Simulation summary

At the SevenNet-l3i5+D3(BJ) (machine-learned potential) level, carbon disulfide (CS2) (Pa-3) ((001) plane strained biaxially by +0.8%) shows a volume of 25.9 Å³/atom.

According to HSE, PdCaO3 (P63/mmc) has a volume of 12.7 Å³/atom.

At the GGA-PBEsol level, GaInS3 (P61) (-1.5% strain applied along the [0001] axis) shows a volume of 23.2 Å³/atom.

According to GGA-PBEsol, Sn13C (I-4m2) has a volume of 31.6 Å³/atom.